{"formula": "N vacancy plus H close to the interface between Al₂O₃ and the (0001) face of GaN", "case": "depth 1.5 Å in the GaN, Ga-polar (0001) face against Al₂O₃, interface 1", "xc": "hybrid DFT (HSE06)", "remark": "one site in one model; the defect moves or rebonds away from this site; includes a wider rearrangement of the stack; its depth differs with its charge; not checked against measurements", "H binding energy relative to the gas-phase atom (positive when bound, electron chemical potential at the GaN CBM) [eV]": 1.84}
{"formula": "an O vacancy with added H near the interface of amorphous ZrO2 on amorphous Al2O3", "case": "0.1 Å into the amorphous Al2O3 from interface 1", "xc": "HISS", "remark": "one site in one model; not checked against measurements", "H binding energy at fixed charge state q = +1 (free-atom reference, positive = bound) [eV]": 3.69, "H binding energy at fixed charge state q = 0 (free-atom reference, positive = bound) [eV]": 2.66}
{"formula": "V_O with added H near the a-HfO₂/a-Al₂O₃ interface", "case": "0.1 Å from interface 1 on the amorphous Al₂O₃ side", "xc": "hybrid DFT (HSE06)", "remark": "one site in one model; a lower structure may be missing; the passivant doesn't stay bonded at the defect; not checked against measurements", "H binding energy at fixed charge state q = +2 (free-atom reference, positive = bound) [eV]": 0.72}
{"formula": "an As vacancy with added H near the interface of Al2O3 on cation-terminated In0.5Ga0.5As(001)", "case": "2.0 Å into the In0.5Ga0.5As from interface 1, the upper cation-terminated (001) face of In0.5Ga0.5As against Al2O3", "xc": "DFT (r2SCAN)", "remark": "one site in one model; includes a wider rearrangement of the stack; the passivant doesn't stay bonded at the defect; not checked against measurements", "H binding energy at fixed charge state q = -2 (free-atom reference, positive = bound) [eV]": 2.36}